First-principles data

r²SCAN+rVV10 predicts that Al3 Sb1 Se4 in No. 11 (remark: the crystal is unstable) has a reaction energy for release of solid selenium of 1.04 eV per Se atom.
r²SCAN+rVV10 gives Bi1 Se5 Th1 Y3 in No. 65 (remark: the crystal is unstable) a reaction energy for release of solid selenium of -3.59 eV per Se atom.
r²SCAN+rVV10 gives Cs1 Cu1 Se3 Th1 in No. 63 a reaction energy for release of solid selenium of 1.48 eV per Se atom and a first-step mass loss due to Se release of 5.9 %.
r²SCAN+rVV10 predicts that Cs2ZrSe3 in Cmcm has a reaction energy for release of solid selenium of 2.56 eV per Se atom and a first-step mass loss due to Se release of 6.6 %.
r²SCAN+rVV10 predicts that In1 Sc1 Se2 in No. 166 (remark: the crystal is unstable) has a reaction energy for release of solid selenium of 1.02 eV per Se atom.
r²SCAN+rVV10 predicts that magnesium scandium selenide spinel has a reaction energy for release of solid selenium of 1.91 eV per Se atom and a first-step mass loss due to Se release of 6.4 %.
DFT-r2SCAN predicts that Ba2 Cu2 Se5 Th1 in No. 12 has a reaction energy for release of solid selenium of 0.88 eV per Se atom and a first-step mass loss due to Se release of 7.7 %.
r²SCAN+rVV10 predicts that Na1 Sb1 Se2 in No. 227 (remark: the crystal is unstable) has a reaction energy for release of solid selenium of 0.59 eV per Se atom.